PBEsol predicts that Sc2CrPt9 (P4/mmm, #123) has a net magnetization of 0.18 μB/atom.